First-principles data

## B-Ta2O5 in C2/c, Mo on Ta's site
r2SCAN with HSE06 band edges results
(2−/3−) CTL above the VBM: 4.56 eV
(2−/3−) CTL below the CBM: 0.13 eV

## copper cadmium tin sulfide in Pmn2$_{1}$, #31, Co substitutional on Sn (CoSn)
DD-RSH-CAM results
(0/2−) CTL above the VBM: 0.66 eV
(0/2−) CTL below the CBM: 0.90 eV

## MgCN2 in P63/mmc, Si on N's site
HSE06 results
remark: further charges may be stable
(3+/1+) CTL above the VBM: 1.53 eV
(3+/1+) CTL below the CBM: 3.44 eV
(1+/0) CTL above the VBM: 2.22 eV
(1+/0) CTL below the CBM: 2.75 eV
(0/1−) CTL above the VBM: 2.91 eV
(0/1−) CTL below the CBM: 2.06 eV

## C$_{14}$H$_{11}$LiO$_{4}$ in P$\bar{1}$, #2, N substitutional on O (NO), site 2i at 0.47 0.93 0.12
HSE06 results
(0/1−) CTL above the VBM: 2.16 eV
(0/1−) CTL below the CBM: 2.28 eV